Simulation summary

We ran PBE on Sc10FeSnGe6 (space group P-31m) and found that its largest local magnetic moment (spin contribution) is 2.090 μ_B.